Computed values

| formula | space group | case | functional | result |
|---|---|---|---|---|
| CaSn(PO$_4$)$_2$ | C2/m | electrons as charge carriers | HSE06 + spin-orbit coupling | absolute Seebeck coefficient S(T = 300 K) at doping level N = 1e+18 cm⁻³ -441 μV K⁻¹; absolute Seebeck coefficient S(T = 300 K) at doping level N = 1e+19 cm⁻³ -248 μV K⁻¹; absolute Seebeck coefficient S(T = 300 K) at doping level N = 1e+20 cm⁻³ -90 μV K⁻¹; absolute Seebeck coefficient S(T = 300 K) at doping level N = 1e+21 cm⁻³ -26 μV K⁻¹ |
| TaRhGe | F$\bar{4}$3m | T = 600 K | DFT-r2SCAN | ω at 50% κ$_{ph}$ accumulation (100 nm grains) 98 cm⁻¹; ω at 90% κ$_{ph}$ accumulation (100 nm grains) 175 cm⁻¹ |